When monoclinic KRbLaYTe4 (P2/m) ((001)-plane biaxial strain: +0.8%) is calculated with hybrid DFT (HSE06), the largest La–ligand distance in the first coordination shell is 3.238 angstrom and the out-of-plane strain ε_⊥ for the (001) orientation is -0.620 %.